Computed values

Nb12MoSn3 (No. 47) by r2SCAN+DMFT at 600 K with a fixed double counting, paramagnetic => paramagnetic DMFT band gap 0.0 eV, DMFT mass enhancement 1/Z 1.09, Sommerfeld constant per formula unit calculated within DMFT 32.8 mJ/(mol K²), maximum instantaneous local moment along a single axis (DMFT) 1.76 μB, largest long-time local moment (z component, paramagnetic DMFT) 0.12 μB
AgMnSbO4F2 (No. 14) by r2SCAN+U+rVV10 => mean atomic volume 11.4 Å3/atom
(121)-oriented SrCr4N4 surface (No. 87) by r²SCAN => WF 3.40 eV
MgTiTe (No. 143) by r2SCAN+rVV10 => enthalpy of formation -0.54 eV per atom
RbCr3O8 (No. 12) by r²SCAN => calculated energy band gap 1.49 eV
Bi2SnTe5 (No. 1) by r2SCAN+rVV10 => net magnetic moment μ 0.00 Bohr magnetons per atom
OsSe6 (No. 5) by r2SCAN+rVV10 => mean atomic volume 22.7 Å3/atom
Ti2CoNi3ZnGa (No. 160) by r²SCAN => largest atomic magnetic moment 1.41 μB, μ0M 0.00 T, unsigned degree of spin polarisation at EF 0.00 %, energy advantage of parallel spin alignment over the best alternative arrangement -23 meV per magnetic atom
Mn2Ti3N5 (No. 123) by r²SCAN => enthalpy of formation -1.40 eV per atom
CuGeC (P3) by r²SCAN (remark: the magnetic order is undecided) => largest atomic magnetic moment 0.22 μB, μ0M 0.01 T, unsigned degree of spin polarisation at EF 0.00 %
CoSnSi2 (No. 127) by r²SCAN (remark: the magnetic order is undecided) => largest atomic magnetic moment 0.43 μB, μ0M 0.00 T, unsigned degree of spin polarisation at EF 0.00 %, energy advantage of parallel spin alignment over the best alternative arrangement -3 meV per magnetic atom
CrNbRuSe6 (No. 20) by r2SCAN+rVV10 => enthalpy of formation -0.67 eV per atom